First-principles data

formula, space group, theory, ρ(300 K) for 8 nm × 8 nm wire from r2SCAN [μΩ·cm]
BaNiSn3, No. 107, r2SCAN, 39.6
CsY2S3, No. 164, r2SCAN, 66.1
ThBeC, No. 194, r2SCAN, 35.3
Ca2Cu3Ga, No. 8, r2SCAN, 33.5